| crystal | system | method | remark | result |
|---|---|---|---|---|
| one additional S atom incorporated in an amorphous TiSi matrix | in one cell, at the highest saddle of the easiest endless path, with nearby atoms Ti 2.16, Si 2.33, Ti 2.42, Si 2.43, Ti 2.45 Å away, without zero-point energy | PBEsol on rescaled r2SCAN geometries | not checked against measurements; for H in metallic glasses such barriers are mostly above the measured ones; a learned potential made the glass | activation energy of permeation (per atom, from triplet S2 gas) 0.05 eV |
| an extra C atom in amorphous Ti35Si22N43 | mean over cells, without zero-point energy | PBEsol on rescaled r2SCAN geometries | not checked against measurements; a cell of the glass isn't fully settled; the settled glass's own saddles weren't calculated, which makes the barrier unsure; for H in metallic glasses such barriers are mostly above the measured ones; a learned potential made the glass | activation energy of permeation (per atom, from diamond) 2.42 eV |
| one additional C atom incorporated in an amorphous Ta₅₀C₂₅N₂₅ matrix | single model, transition state limiting the easiest long-range path, neighbours C (1.33 Å), Ta (1.96 Å), Ta (2.23 Å), Ta (2.34 Å), ZPE not included | RPBE on rescaled r2SCAN geometries | not checked against measurements; exchange with the host's own atoms wasn't searched, and may be easier; for H in metallic glasses such barriers are mostly above the measured ones; a learned potential made the glass | activation energy of permeation (per atom, from diamond) 2.54 eV; activation energy of diffusion 2.91 eV |